Task: estimate the r2SCAN+rVV10 result for a Cl atom (bonded to 2 Ga of the surface) of the adsorbed product of the step HfCl4 → HfCl3* + Cl* on bare β-Ga2O3(010) (coverage 0.73 per nm²) (remark: the surface is metastable, as it has a lower form; the product may have lower forms).
Answer: shortest bond length Cl-Ga (to the surface) 2.31 Å, longest bond length Cl-Ga (to the surface) 2.38 Å and height above the adsorbate-free surface's top heavy atom 1.5 Å